Calculated properties

## PtO(acac)* → PtO* + acac* on Pt(111), acac: acetylacetonate
rev-vdW-DF2 results
Pt-O distance in the transition state (breaking bond): 2.09 Å
magnitude of the transition state's imaginary frequency (rigid slab): 212 cm-1
net Bader charge on the adsorbate in the transition state: -0.03 e
zero-point correction to the forward barrier: -0.05 eV

## hydroxylated (101) face of α-cristobalite SiO2 with 4.9 OH nm⁻² present as single silanols, band of the O-H stretch of weakly hydrogen-bonded OH bonded to Si (the lower in wavenumber of 2 such; one mode per cell) at the reacting site before the step O-SiMe3* + AlMe2(OiPr) → O-AlMe(OiPr)* + SiMe4 (earlier: SiMe3(NMe2) binds at O-H and loses NMe2 as HNMe2), cell area 1.6 nm²
r2SCAN+rVV10 results
remark: such values missed their lab check in r2SCAN+rVV10; rough for a hydrogen-bonded group
anharmonic wavenumber (Morse estimate): 3497 cm-1